Simulation summary

1. Mo (Im-3m), randomly placed interstitial B atoms, 12.0 per 100 lattice sites: LDA on PBEsol geometries density of states at the Fermi level 0.68 states/(eV atom)
2. tungsten at the coincidence-lattice interface between the (001) faces of Mo and TiN, Γ = 1/0.79 atoms/nm², 8:9 interface supercell, twisted by 45°, TiN lattice strained -0.7% and -0.7%: r²SCAN (remark: this method missed its lab check; an idealized interface, with no sites tried inside the TiN) ΔW_sep per solute atom (Rice-Wang), solute on the Mo fracture surface, negative for embrittlement -0.14 eV, change in work of separation per unit area (solute on the Mo fracture surface) -0.03 J/m²
3. monoclinic (P21/c) HfO2 with La on 6.25% of the cation sites, Gd on 6.25% of the cation sites and compensating vacancies on 3.12% of the O sites, stress-free, one quasi-random Hf28La2Gd2O62 cell: r²SCAN+rVV10 La effective coordination number 6.4, mean bond length of lanthanum atoms 2.397 angstrom, Hf effective coordination number 6.5, mean bond length of hafnium atoms 2.122 angstrom, Gd effective coordination number 6.4, mean bond length of gadolinium atoms 2.297 angstrom
4. otherwise H-terminated Si(001)-(2×1), reaction GeH3* + H* → GeH2* + H2(g) (elimination from an adsorbed fragment; the group's H leaves with the other site's H) at neighbouring atoms of two dimers in one row (Ge-GeH3 and Ge-H), in-plane supercell area 2.36 nm²: HSE06-D3(BJ)//r²SCAN+rVV10 (remark: not checked against measurements) reaction energy with products at infinite separation 0.94 eV, reaction energy to the adsorbed products, before desorption 0.91 eV, desorption energy E_des (gaseous product) 0.03 eV
5. gas-phase reaction MoH2Cp2 + B(OH)(OSiH3)2 → MoH(OB(OSiH3)2)Cp2 + H2, second reactant: a molecular model of boron's hydroxyl; surface modeled: silica: PW6B95-D3(BJ)//ωB97X-D3(BJ) (remark: not checked against measurements) enthalpy of reaction at 298 K 1.5 kJ mol⁻¹
6. oxygen vacancy (V_O) in amorphous gallium zinc oxide with Ga:Zn = 2:1: HISS (remark: a learned potential made the glass; not checked against measurements; in r2SCAN it would probably ionise first at most sites; a larger cell would probably lower r2SCAN's barrier at some sites) standard deviation over sites of the lowest single-hop vacancy migration barrier, charge 0 0.71 eV
7. hydroxylated monoclinic ZrO2(-111), with 4.5 bridging OH per nm², reaction MoOF4 → MoOF3* + F*, 1.33 nm² cell, gas at 10 Pa: transition-state theory on HSE06-D3(BJ)//r²SCAN+rVV10 (remark: r2SCAN+rVV10 missed its lab check on sticking probabilities; includes a rearrangement of the surface; with estimated vibrations) log k (base 10, k in s⁻¹) for the surface reaction from the adsorbed state at 250 °C -1.8
8. α-quartz SiO2 (P3221), C on Si's site next to interstitial O, charge -1, spin 1/2, about C1 symmetry, nucleus: O with 1 C at 1.32 Å and 1 Si at 1.84 Å, part of the defect, 2.17 Å from the atom with the most spin: PBEsol on HSE06 geometries (remark: this charge is never the stable one) isotropic ¹⁷O HFCC -21.8 MHz, uniaxial hyperfine constant b of the oxygen-17 nucleus (A∥ = a + 2b) -35.9 MHz, oxygen-17 quadrupole coupling constant (QCC) -8.98 MHz, net spin within the atom's Voronoi cell 0.200 electrons
9. gas-phase dissociative ionization e⁻ + SiCl2(NMe3) → SiCl2⁺ + NMe3 + 2 e⁻: ωB97M-V//ωB97X-D3(BJ) (remark: not checked against measurements) thermodynamic threshold (T = 0 K) 10.78 eV
10. SiCl adsorbed on Si-terminated MnP-type RhSi(011) (axes b < a < c): optB88-vdW//rev-vdW-DF2 (remark: the same calculation in rev-vdW-DF2 missed its lab check) formation energy taking SiH4(g), HCl(g) and H2(g) as reference states -1.53 eV
11. gas-phase bond cleavage in YCl2I⁻ yielding YCl2 + I⁻: ωB97M-V//ωB97X-D3(BJ) (remark: not checked against measurements) E_diss at 0 K 2.47 eV
12. oxygen vacancy, low-density amorphous InGaZnO4, 5.24 g/cc, simulation cell of 168 atoms, sample ID 1: DD-PBE0 (remark: a learned potential made the glass; not checked against measurements; corrected for the glass's own relaxation) long-range migration barrier from the lowest-energy site, charge state +2 1.37 eV
13. rutile TiO2, (001) film clamped to the lattice of SnO2, space group I-4, the ideal rutile cell's axes a ≤ b: LDA (remark: the same calculation in r2SCAN+rVV10 missed its lab check; r2SCAN+rVV10 missed a lab check of how strain shifts anatase's soft mode; undoped rutile TiO2 comes out much too soft) soft phonon frequency for polarization along a 123 cm-1, soft-mode frequency along the b axis 123 cm-1, soft-mode frequency along the c axis 151 cm-1, Δε_soft/ε_ion along a 0.49, relative contribution of the soft mode to the lattice dielectric constant along b 0.49, soft-mode share of the c-axis lattice permittivity 0.89
14. SiH2Cl2 adsorbed on the Si-terminated C54-TiSi2(111) surface precovered with 8.8 Si atoms/nm², slab cell with a surface area of 1.36 nm²: rev-vdW-DF2 Cl-Si bond length of the adsorbed species 2.06 angstrom, Si-H bond length of the adsorbed species 1.48 angstrom
15. Ru(0001), with a quarter layer of O in hcp hollows (2×2), C atom (in C9H15Pt; bonded to 3 C and Pt, and to Ru of the surface) of the adsorbed product of the step Pt(MeCp)Me3 → C9H15Pt* + H* (Pt(MeCp)Me3 dissociates at a C-H bond of the ring's methyl), coverage 0.99 per nm²: r²SCAN+rVV10 (remark: the product may have lower forms) shortest C-C bond distance 1.46 angstrom, length of the longest carbon–carbon bond 1.48 angstrom, d(C–Pt) 2.42 angstrom, length of the C-Ru bond to the substrate 2.50 angstrom, z coordinate relative to the highest non-hydrogen atom of the slab without adsorbate 1.3 angstrom
16. beta-gallium sesquioxide, Be–H defect pair (Be_Ga–H_i), q = 0, 4-coordinate Ga site, point group Cs: PBEsol at r²SCAN's lattice bond length r(H–O) in the defect centre 0.985 angstrom, H···O distance from the defect H atom to the nearest acceptor it points toward 2.233 angstrom, interatomic distance d_Be–O from the defect Be, averaged over 2 adjacent O atoms 1.610 angstrom